Calculated properties

r2SCAN, from the optical spectrum predicts that intermetallic Y4Co4Ga in No. 12 has a Drude plasma energy ħω_p of 2.85 eV.
Boltzmann equation in r2SCAN gives A-site-ordered spinel LiInCr4S8 a fraction of the phonon thermal conductivity carried by interband tunneling at 300 K (r2SCAN BTE) of 1.46 % and an average relative linewidth ⟨Γ/ω⟩ at 300 K from the r2SCAN phonon Boltzmann equation of 0.49 %.
HSE06 gives ferroelectric lithium tantalate a lattice contribution to the a-axis thermal conductivity at 300 K (HSE06 + BTE) of 5.31 W/(m·K), a phononic thermal conductivity κ_ph parallel to the crystallographic b axis at 300 K from the BTE at the HSE06 level of 5.31 W/(m·K), a κ_L,c (300 K, BTE, HSE06) of 7.28 W/(m·K), a MFP below which phonons contribute 50% of κ_lat at 300 K (HSE06, BTE) of 17.3 nm, a mean phonon thermal conductivity κ_ph at 300 K for isotopically pure material (Boltzmann transport, HSE06) of 5.98 W/(m·K) and a 4ph share of the total scattering rate of heat-carrying phonons at 300 K (HSE06 phonon BTE) of 7.5 %. When it is measured, the thermal conductivity is 4.4 W/(m K) (298 K) and the thermal conductivity is 4.4 W/(m K) (trigonal).
HSE06 predicts that CdAlSbTe in No. 160 has an E_f of -0.4 eV per atom.
r2SCAN+U gives Ca14CuCdO16 (calcium copper cadmium oxide) in No. 47 an atomic volume of 13 A^3/atom.
r²SCAN predicts that the (01-11) surface of Li3MgAu2 in P-3m1 has an E_surf of 0.7 J/m^2.
r2SCAN+rVV10 predicts that Ge2SbTe4 in No. 12 has a magnetization M of 0.0 μB per atom.
HSE06 gives SnF2 in P41212 a computed smallest direct gap of 4.92 eV, a computed band-gap energy (incl. SOC) of 4.24 eV, a crystal density of 4.29 g/cm³ and a signed distance to the hull of all other phases (positive above) of -16 meV per atom. As measured, SnF2 (monoclinic, C2/c) has a density of 4.85 g/cm³.
r²SCAN gives Ca2LaGeN in No. 123 a G of 55 GPa and a Young's modulus (Y) of 131 GPa.
Boltzmann equation in r2SCAN+rVV10, with Mg's mass set to 112.3 gives MgZnSeS in No. 156 (temperature: 300, mass of: Mg, mass: 112.3) a r2SCAN Boltzmann-transport lattice thermal conductivity κ_lat at 300 K, averaged over x, y and z, with the mass of one element artificially changed of 16.00 W/(m·K), a r2SCAN Boltzmann-transport lattice thermal conductivity κ_l along the best-conducting direction at 300 K after mass substitution on one element of 17.20 W/(m·K), a smallest principal component of the lattice thermal conductivity tensor at 300 K from the Boltzmann transport equation with r²SCAN and a modified mass for one element of 13.61 W/(m·K), a lattice thermal conductivity anisotropy κ_max/κ_min at 300 K with one element's mass changed (BTE, r2SCAN) of 1.26, an isotopically pure average lattice thermal conductivity at 300 K (r2SCAN, BTE, one element's mass changed) of 17.24 W/(m·K) and an average phonon linewidth-to-frequency ratio at 300 K from the r2SCAN Boltzmann transport equation with the mass of one element modified of 1.03 %.
r2SCAN+rVV10 gives Ba2ZnAs2 (barium zinc arsenide) in No. 72 a bulk elastic modulus of 43 GPa.
r²SCAN predicts that Y2Mn2O7 (yttrium manganese oxide) in No. 227 (remark: without scattering by spins) has a lattice thermal conductivity along the a axis at 300 K from the Boltzmann transport equation with r2SCAN of 5.42 W/(m·K), a κ_L along b at 300 K (r2SCAN, phonon BTE) of 5.42 W/(m·K), a lattice thermal conductivity along the c axis at 300 K (BTE, r2SCAN) of 5.42 W/(m·K), a κ_L (avg., isotopically pure, 300 K, r2SCAN-BTE) of 5.43 W/(m·K) and a r2SCAN-BTE phonon thermal conductivity at 300 K, maximised over all directions of 5.42 W/(m·K).
r2SCAN+rVV10 predicts that stannite Cu2ZnSiTe4 in No. 121 has a bulk elastic modulus of 60 GPa.
r2SCAN+rVV10 gives sodium orthostannate in No. 2 a bulk elastic modulus of 56 GPa.
rev-vdW-DF2 gives Pr2CF2 in No. 164 (remark: 4f moments left out) a magnetization M of 0.0 μB per atom.
r2SCAN+rVV10 predicts that the (100) surface of Cu2BeGeTe4 in I-4 has an E_surf of 0.8 J/m^2.
HSE06 gives zinc-blende gallium arsenide a magnetization M of 0.0 μB per atom.
r2SCAN+U predicts that alpha-FeSO4 in Cmcm has an E_f of -1.6 eV per atom. Experiment gives FeSO4 (Cmcm) a formation enthalpy of -928.85 kJ/mol (298 K).
r2SCAN+rVV10 predicts that LaAuSn in P63mc has a bulk elastic modulus of 79 GPa.
r²SCAN predicts that Mg2PdIn2 in I4/mmm has a plasma frequency anisotropy ω_p,mid/ω_p,max along the principal axes of 1, a solar absorption efficiency of a flat surface of 16 %, a luminous transmittance in daylight (10 nm film) of 21 %, a plasmonic figure of merit −ε′/ε″ at 633 nm of 1.97, a power reflection coefficient at 633 nm of 86 % and a variation of reflectance R with polarisation at 633 nm of 2 points.
r²SCAN gives intermetallic CaCdPb in No. 189 an atomic volume of 28 A^3/atom.
r²SCAN gives ThRe2Al10 in Cmcm an E_f of -0.4 eV per atom.
phonons at Γ and the response to a field (r2SCAN+rVV10) gives PbLa2Te4 (lead lanthanum telluride) in No. 122 a static dielectric constant used in AMSET of 53.5 and an effective polar phonon energy of 13 meV.
r²SCAN predicts that Cu4Te5S in No. 59 has an E_f of 0.0 eV per atom.
r²SCAN predicts that Sc6Fe2Hg in Immm has a crystal density of 5.21 g/cm³, an atomization energy per atom of 3.91 eV per atom and a total DOS at the Fermi energy of 0.92 per eV per atom.
Boltzmann equation in r2SCAN gives Mg5CdO6 (magnesium cadmium oxide) in No. 12 a ratio of maximum to minimum directional lattice thermal conductivity at 300 K from the Boltzmann transport equation with the r2SCAN functional of 1.23, a smallest principal value of the lattice thermal conductivity tensor at 300 K from the Boltzmann transport equation with r²SCAN of 8.16 W/(m·K), an average relative linewidth ⟨Γ/ω⟩ at 300 K from the r2SCAN phonon Boltzmann equation of 1.57 % and a BTE-calculated mean phonon thermal conductivity κ_ph at 300 K using the r²SCAN functional of 9.15 W/(m·K).
r²SCAN gives intermetallic Ti3Au in No. 63 a maximum local magnetic moment of 1.10 μ_B, a μ_0M_s of 0.00 T and a magnitude of the spin polarization at the Fermi level of 0.00 %.
r2SCAN+rVV10 predicts that germanium diselenide in No. 166 has an E_f of -0.2 eV per atom. Experiment gives GeSe2 (phase not stated) a formation enthalpy of -93.2 kJ/mol (298.15 K).
r²SCAN gives orthorhombic YPdAl a clean-limit London penetration depth (r2SCAN, with any spin-orbit correction) of 66 nm, a clean-limit coherence length (r2SCAN, with any SOC correction) of 3575 nm, a λ × mean-squared phonon energy from r2SCAN (SOC correction included, if any) of 112 meV² and an Allen-Dynes logarithmic average frequency ω_ln (r2SCAN, any SOC correction included) of 12.9 meV.
r2SCAN+rVV10 predicts that intermetallic Y3Pd2Au3 in No. 189 has a magnetization M of 0.0 μB per atom.
r2SCAN+rVV10 gives a (10-14)-oriented surface of RbBiS2 (rubidium bismuth sulfide) in No. 166 an E_surf of 0.3 J/m^2.
r2SCAN+rVV10 gives Cs2LiNbTe4 (cesium lithium niobium telluride) in No. 70 an E_f of -1.0 eV per atom.